DFT-HSE06 predicts that ScTa3S6 (space group P6322) has a net magnetic moment of 0.00 μB/atom. r2SCAN with the coupling to phonons gives Sr$_4$CdSi$_7$ (space group #5) a Sommerfeld coefficient γ in r2SCAN, with any correction for spin-orbit coupling of 11.93 mJ/(mol K²). r2SCAN+rVV10 predicts that Mg$_2$ZrS$_3$(10$\bar{1}$2) surface (space group #164) has a work function of 2.85 eV. G₀W₀@r2SCAN gives K$_2$Pd$_3$Te$_4$ (space group #70) (start: r²SCAN, carriers: electrons) an electron mass by G0W0, in the lightest direction of 0.48 mₑ, an electron mass by G0W0, in the heaviest direction of 0.70 mₑ, an assured density-of-states mass of the electrons by G0W0 of 1.40 mₑ, a complexity factor of the electrons by G0W0 of 4 and an assured complexity factor of the electrons by G0W0 of 4. DFT-HSE06 predicts that Cs$_2$Pb$_2$O$_3$ (space group #166) has a computed band gap of 2.09 eV. DFT-r2SCAN gives La2Mg (space group I4/mmm) a volume of 33.9 Å³/atom. DFT-r2SCAN predicts that SiBO$_2$N (space group #46) has a volume of 14.1 Å³/atom. DFT-r2SCAN gives Ca$_4$ScN$_3$ (space group #166) a formation energy of -1.15 eV/atom.